{"compound": "activated complex through which BBr₂CH₃ and Al(CH₃)₃ exchange ligands in the gas phase to form BBr(CH₃)₂ and Al(CH₃)₂Br", "system": "singlet-state reaction", "method": "ωB97X-D3(BJ)", "B-Br distance (breaking bond) [Å]": 1.98, "B-Br Mayer bond order (breaking bond)": 1.03, "Al-C distance (breaking bond) [Å]": 2.00, "Al-C Mayer bond order (breaking bond)": 0.90, "B-C distance (forming bond) [Å]": 2.53, "B-C Mayer bond order (forming bond)": 0.21}